[r²SCAN] BaGdO3 in R-3c: modulus of the gadolinium nuclear quadrupole coupling e²Qq/h = 128 MHz, highest NQR transition frequency for Gd = 64.0 MHz, EFG tensor eigenvalue V_zz for O = 4.91 ×10²¹ V/m², electric field gradient asymmetry η at the oxygen nucleus = 0.17, modulus of the oxygen nuclear quadrupole coupling e²Qq/h = 3.04 MHz, highest NQR transition frequency for O = 0.907 MHz
[r²SCAN] La₂CoRhN in No. 123: modulus of the cobalt nuclear quadrupole coupling e²Qq/h = 116 MHz, highest NQR transition frequency for Co = 24.8 MHz, EFG tensor eigenvalue V_zz for Rh = -0.47 ×10²¹ V/m², electric field gradient asymmetry η at the rhodium nucleus = 0.00, EFG tensor eigenvalue V_zz for N = 0.81 ×10²¹ V/m², electric field gradient asymmetry η at the nitrogen nucleus = 0.00
[r²SCAN] Sr2Pd2GaAl in Ibam: modulus of the palladium nuclear quadrupole coupling e²Qq/h = 17.3 MHz, highest NQR transition frequency for Pd = 5.14 MHz, EFG tensor eigenvalue V_zz for Ga = -2.39 ×10²¹ V/m², electric field gradient asymmetry η at the gallium nucleus = 0.89, modulus of the gallium nuclear quadrupole coupling e²Qq/h = 9.87 MHz, highest NQR transition frequency for Ga = 5.55 MHz
[r2SCAN+rVV10] KZnAs in No. 194: modulus of the zinc nuclear quadrupole coupling e²Qq/h = 37.5 MHz, highest NQR transition frequency for Zn = 11.2 MHz, EFG tensor eigenvalue V_zz for As = -5.61 ×10²¹ V/m², electric field gradient asymmetry η at the arsenic nucleus = 0.00, modulus of the arsenic nuclear quadrupole coupling e²Qq/h = 42.2 MHz, highest NQR transition frequency for As = 21.1 MHz
[r²SCAN] Ca₂Cu₂In in No. 71: modulus of the copper nuclear quadrupole coupling e²Qq/h = 28.0 MHz, highest NQR transition frequency for Cu = 14.2 MHz, EFG tensor eigenvalue V_zz for In = -3.15 ×10²¹ V/m², electric field gradient asymmetry η at the indium nucleus = 0.07, modulus of the indium nuclear quadrupole coupling e²Qq/h = 58.9 MHz, highest NQR transition frequency for In = 9.80 MHz
[r²SCAN] HfNbNi14 in P4/mmm: modulus of the niobium nuclear quadrupole coupling e²Qq/h = 3.38 MHz, highest NQR transition frequency for Nb = 0.542 MHz
[r2SCAN+rVV10] Na₄HgI₄ in No. 87: modulus of the iodine nuclear quadrupole coupling e²Qq/h = 44.1 MHz, highest NQR transition frequency for I = 13.2 MHz
[r2SCAN+U] Cs₂CeCo₂O₆ in No. 166: modulus of the cobalt nuclear quadrupole coupling e²Qq/h = 91.8 MHz, highest NQR transition frequency for Co = 19.7 MHz, EFG tensor eigenvalue V_zz for O = 2.54 ×10²¹ V/m², electric field gradient asymmetry η at the oxygen nucleus = 0.94, modulus of the oxygen nuclear quadrupole coupling e²Qq/h = 1.57 MHz, highest NQR transition frequency for O = 0.420 MHz
[r²SCAN] RbNa₂TaO₄ in No. 121: modulus of the sodium nuclear quadrupole coupling e²Qq/h = 4.93 MHz, highest NQR transition frequency for Na = 2.47 MHz, EFG tensor eigenvalue V_zz for Ta = -0.98 ×10²¹ V/m², electric field gradient asymmetry η at the tantalum nucleus = 0.00, modulus of the tantalum nuclear quadrupole coupling e²Qq/h = 74.9 MHz, highest NQR transition frequency for Ta = 16.0 MHz
[r2SCAN+rVV10] CsRbK2I4 in P2/m: modulus of the rubidium nuclear quadrupole coupling e²Qq/h = 3.52 MHz, highest NQR transition frequency for Rb = 1.81 MHz
[r2SCAN+rVV10] Sr₆BiSb₂As in No. 14: modulus of the antimony nuclear quadrupole coupling e²Qq/h = 86.3 MHz, highest NQR transition frequency for Sb = 24.5 MHz, EFG tensor eigenvalue V_zz for As = 4.93 ×10²¹ V/m², electric field gradient asymmetry η at the arsenic nucleus = 0.82, modulus of the arsenic nuclear quadrupole coupling e²Qq/h = 37.1 MHz, highest NQR transition frequency for As = 20.5 MHz
[r2SCAN+rVV10] Ba2MnAs2 in Ibam: modulus of the manganese nuclear quadrupole coupling e²Qq/h = 7.05 MHz, highest NQR transition frequency for Mn = 2.09 MHz, EFG tensor eigenvalue V_zz for As = -1.17 ×10²¹ V/m², electric field gradient asymmetry η at the arsenic nucleus = 0.76, modulus of the arsenic nuclear quadrupole coupling e²Qq/h = 8.81 MHz, highest NQR transition frequency for As = 4.81 MHz